Calculated properties

Crystal, Space group, Functional, Incompressibility [GPa], expt.
Na2MnP5O15, P21/m, r2SCAN+U, 37, -
intermetallic Mn3Fe4Pd, P4mm, r²SCAN, 116, -
Be4ZrN4, I4/m, r²SCAN, 234, -
low-temperature orthorhombic lanthanum copper oxide, -, r2SCAN+U, 134, "bulk modulus = 122 GPa (ceramic, corrected to zero porosity)"
lead scandium osmium oxide Pb2ScOsO6, Ima2, r²SCAN, 97, -
intermetallic Fr4Sr3CaBi4, Pm, r2SCAN+rVV10, 20, -
ferrous molybdate (FeMoO4), P2/c, r2SCAN+U, 147, -
Li4AsH, Cmc21, r2SCAN+rVV10, 35, -
bismuth indium iridium oxide Bi3InIr4O14, R-3m, r²SCAN, 205, -
molybdenum rhenium silicide Mo7ReSi16, P4/mmm, PBEsol, 223, -
Ni18AlO38, P-3, r²SCAN, 67, -
Ba3Fe2Sc2GePO5, I4mm, r²SCAN, 87, -
thallium titanium oxide Tl2TiO5, Pnma, r2SCAN+U+rVV10, 131, -
zinc indium tin antimonide ZnIn2SnSb4, I-42m, r2SCAN+rVV10, 48, -
nickel cobalt selenide NiCoSe4, P2/m, r²SCAN, 87, -
lutetium iron cobalt carbide Lu3FeCo2C3, P42/mmc, r²SCAN, 138, -